DFT results

| Crystal | Space group | Case | Method | Result |
|---|---|---|---|---|
| BaSr2As2 | P-3m1 | Co on Sr's site | r2SCAN+rVV10 with HSE06 band edges | ZPL energy for hole capture by the -1 charge state 1.33 eV; relaxation energy for hole capture in charge state -1 0.30 eV; mean phonon energy ħω for hole capture at q = -1 16 meV; lower bound on the HR factor for hole capture at charge -1 18.0; classical barrier for nonradiative hole capture in charge state -1 0.90 eV; luminescence band maximum for radiative capture of a hole by the defect with charge -1 1.03 eV |
| rhombohedral Al5Mo(10-11) surface | R-3c, rhombohedral | Al-terminated, with Al, Al, Al and Mo beneath | r2SCAN | electron work function 4.10 eV |